Computed values

| Formula | Case | Theory | Remark | Result |
|---|---|---|---|---|
| gas-phase dissociation Fe(OH)(Me-amd) → Fe(Me-amd) + OH | Me-amd: N,N'-dimethylacetamidinato | r2SCAN-D4//ωB97X-D3(BJ) | not checked against measurements; a ground state's spin is unsure | bond dissociation energy at 0 K 4.66 eV |
| GaAs | gallium-site carbon (C(Ga)), charge -1, no free-carrier scattering, 1e20 defects/cm³, 300 K, relaxation-time approximation | HSE06 (partly with r2SCAN force constants) + T-matrix and Boltzmann transport | the same calculation in r2SCAN missed its lab check on dopants that give free carriers; the defect's scattering is probably a little low; from a small supercell, whose images affect the defect strongly; the force constants are rough | phonon frequency (below which 50% of the heat is carried) 1.4 THz; phonon mean free path (below which 50% of the heat is carried) 140 nm |
| polar orthorhombic (Pca21) HfO2 with Ce on 12.5% of the cation sites, with the dopants filling adjacent cation planes in turn, normal to the polar phase's c axis | stress-free, Hf28Ce4O64 cell | r2SCAN | - | mean static permittivity (at fixed strain) 24.5; static permittivity along the long axis a (at fixed strain) 21.6; static permittivity along b (at fixed strain) 25.9; static permittivity along the polar axis c (at fixed strain) 26.0 |
| a-InGaZnO4 at a low density of 4.75 g/cm³ | O atom (bonded to 1 In, 1 Ga and 1 Zn at 1.82 to 2.13 Å), defect-free, quenched sample 4 | r2SCAN | such values missed their lab check; a learned potential made the glass | quadrupole coupling C_Q of ¹⁷O 5.36 MHz; field-gradient asymmetry η 0.65 |